First-principles data

Calculations on BiSb3S4Br4 in Pm with r2SCAN+D3(BJ) (remark: doubtful: it includes the strain energy of another functional's geometry) yield a SbSBr–BiSBr mixing energy (Pnma endmembers as reference) of 0.902 meV per atom.